First-principles data

## ZrTeS4 in P2/m
MACE-MPA-0+D3(BJ) (machine-learned potential) results
formation energy from the elements: -0.8 eV per atom

## HfTa$_{2}$C$_{2}$ in Immm
PBEsol results
volume per atom: 13 Å³/atom

## CaMgZn$_{2}$Al in I$\bar{4}$m2, point defect Mg$_{i}^{0}$, 25-atom cell
r2SCAN results
largest displacement magnitude among host-lattice atoms: 0.903 Å

## RhPt$_{2}$Al$_{4}$ in R$\bar{3}$m
PET-OMat-S (machine-learned potential) results
remark: without LO-TO splitting
ω$_{max}$(Γ): 340 cm-1